Simulation summary

Compound; Space group; Case; Theory; Remark; Result
am-InGaZnO₄; -; "H atom (neighbours Ga at 1.68 Å (which has 4 O), Zn at 1.75 Å (3 O); nearest O at 2.52 and 2.63 Å) at an O vacancy holding one H (charge -1; as H on metal; the missing O was bonded to 1 In, 2 Ga and 1 Zn; nearest metals Zn at 1.9 Å, Ga at 1.9 Å, In at 2.5 Å, Ga at 2.9 Å and Ga at 3.1 Å)"; HSE06 on r2SCAN geometries; "such values missed their lab check, which had only other elements; a learned potential made the glass; it may ionize in a larger cell; metals trap two of the electrons, and in HSE06 such forms are almost never as stable as charge +1; includes a lasting rearrangement of the glass"; "quadrupole coupling C_Q of ²H 0.080 MHz; field-gradient asymmetry η 0.23"
wurtzite GaN; P63mc; Sc on Ga's site next to a vacancy of Ga, charge -1, spin 1, about Cs symmetry, nucleus: N with 3 Ga at 1.92 to 1.93 Å, with the most spin, mean of 2 alike; HSE06; -; "isotropic ¹⁴N hyperfine coupling a 18.7 MHz; axial ¹⁴N hyperfine coupling b (A∥ = a + 2b) 19.2 MHz; quadrupole coupling eQVzz/h of ¹⁴N 4.14 MHz; field-gradient asymmetry η 0.03; net spin on the atom (in its Voronoi cell) 0.847 electrons; net s spin on the atom (in its PAW sphere) 0.024 electrons"
polar orthorhombic HfO₂; No. 29; W-for-Hf substitution (WHf), charge -2, spin 1, about C1 symmetry, nucleus: Hf with 7 O at 2.04 to 2.30 Å and 1 W at 2.88 Å, 2.88 Å from the atom with the most spin; DD-PBE0 on HSE06 geometries; "this charge is never the stable one; the electron may be partly the host's own"; net spin on the atom (in its Voronoi cell) -0.040 electrons
aqueous In-N scission with HBr as the etching species (In(OH)₂(H₂O)-NH₂ cluster for InN); -; route starting with metal binding of the new group, in 1 M pre-associated etchant with 3 extra explicit solvent waters; ωB97M-V/C-PCM//B3LYP-D4; "this method missed its lab check; the metal has fewer neighbors than in many solids, so may react far more easily than its film; the metal may hold too few waters; ωB97M-V's barriers on metals are below measured ones"; "Gibbs energy barrier at 25 °C (largest rise from the reactants or any minimum reached first) 50.2 kJ/mol; log10 of the Eyring rate per bond in s⁻¹ (25 °C, 1 mol/L of preassociated etchant) 4.0"